First-principles data

Crystal & Case & Functional & Remark & Result \\
\hline
a-InGaZnO$_{4}$ (cooling rate 270 K/ps) & H atom (neighbours Ga at 1.66 Å (which has 2 O), In at 2.06 Å (4 O); nearest O at 2.54 and 2.75 Å) at an O vacancy holding one H (charge 0; as H on metal; the missing O was bonded to 1 In, 1 Ga and 1 Zn; nearest metals Ga at 1.3 Å, Zn at 2.2 Å, In at 2.3 Å, In at 3.1 Å and Ga at 3.5 Å) & LAK on r2SCAN geometries & a learned potential made the glass; it may ionize in a larger cell; this form is never the stable one in HSE06 & s-channel spin population in the atom's projector augmented-wave sphere 0.052 electrons \\
non-crystalline In-Ga oxide of metal composition In:Ga = 1:2 & In atom (neighbours O at 2.08, 2.12, 2.12, 2.17 and 2.33 Å; nearest metal In at 3.18 Å; 2.23 Å from the defect) at an O vacancy with one H 3.7 Å away (charge 0; as H on metal; the missing O was bonded to 3 Ga; the metals nearest to the vacant site are Ga at 1.7 Å, In at 2.2 Å, In at 2.3 Å, In at 3.0 Å and Ga at 3.4 Å) & HSE06 on r2SCAN geometries & a learned potential made the glass; this form is never the stable one in HSE06 & s-channel spin population in the atom's projector augmented-wave sphere 0.014 electrons; p-projected spin density integrated over the atomic PAW sphere 0.013 electrons; d-orbital spin population in the atom's PAW sphere 0.008 electrons \\
non-crystalline Ga-Zn oxide of metal composition Ga:Zn = 2:1 & H atom (neighbours Zn at 1.76 Å (which has 3 O), Ga at 1.80 Å (3 O); nearest O at 2.64 and 2.67 Å) at an O vacancy holding one H (charge 0; as H on metal; the missing O was bonded to 2 Ga and 1 Zn; nearest metals Ga at 1.8 Å, Zn at 2.0 Å, Ga at 2.4 Å, Ga at 2.6 Å and Zn at 3.2 Å) & LAK on r2SCAN geometries & a learned potential made the glass; it may ionize in a larger cell; this form is never the stable one in HSE06 & s-channel spin population in the atom's projector augmented-wave sphere 0.023 electrons \\